Computed values

crystal  space group  case  method  remark  v$_t$ (polycrystal) [km s⁻¹]  Debye temperature from elastic constants [K]
TiCr2AlC2  P63/mmc  -  DFT (PBEsol)  -  5.149  770.6
Ag2HgBr2I2  P1  -  DFT (PBEsol)  -  0.928  96.39
Mg2TaN3  C2/m  -  DFT (PBEsol)  -  4.431  668.9
Sc4CoCu3  P4/mmm  -  DFT (PBEsol)  -  2.836  374.4
Al$_4$Mn$_2$Sc  I4/mmm  at the lattice parameters of ScMn$_2$Ga$_4$  DFT (r2SCAN)  -  4.256  558.9
ordered In$_{0.4}$Ga$_{0.2}$Al$_{0.4}$Sb  I$\bar{4}$m2  -  DFT (r2SCAN)  -  2.340  245.1
ZrTi2Pt2NiGe3  P1  P1 order with 56% unlike pairs  PET-OMat-S+D3(BJ) (machine-learned potential)  -  2.721  351.6
ordered Sn$_{0.5}$Ge$_{0.5}$  Pmma  -  BLYP  -  2.197  226.9
Rb2KCu3As2  R-3m  -  DFT (PBEsol)  -  1.415  160.2
CoGaSc$_2$  P4/mmm  -  DFT (LDA)  -  2.761  367.5
MoO$_4$Pt  P$\bar{1}$  -  PET-MAD-S 1.6 (machine-learned potential)  -  3.323  499.5
Ge$_2$In$_2$O$_7$  C2/m  pressure: 9 GPa  DFT (PBEsol)  -  2.852  414.9
Al$_3$CoIr$_2$  P4/mmm  -  DFT (r2SCAN)  -  3.461  489.5
SrCaO4  C2  -  DFT (r2SCAN)  -  3.206  443.1
Fe$_5$Pb  P4/mmm  -  DFT (PBEsol)  -  2.087  294.0
Co$_2$InNi$_2$U  C222$_1$  -  SevenNet-0 (machine-learned potential)  -  1.508  210.2
Al$_8$Fe$_4$Hf  I4/mmm  pressure: 5 GPa  DFT (r2SCAN)  -  4.271  591.3
NaLi2Y3S6  C2/m  -  DFT (r2SCAN)  -  3.137  373.9
Mn$_3$PdPt$_2$  P3m1  -  DFT (r2SCAN)  not the ground state  1.968  265.4
Rb$_2$Sb$_2$Si  Ibam  -  DFT (PBEsol)  -  1.341  132.8
Ga$_4$MnRu$_5$  P4/mmm  -  DFT (PBEsol)  -  3.232  454.4
Ag$_2$Br$_2$CdI$_2$  P1  -  DFT (r2SCAN)  -  0.930  95.23
ordered In$_{0.25}$Ga$_{0.75}$As$_{0.25}$Sb$_{0.75}$  Amm2  -  DFT (r2SCAN)  -  2.439  263.1
InScN2  P3m1  -  SevenNet-l3i5 (machine-learned potential)  -  3.008  413.0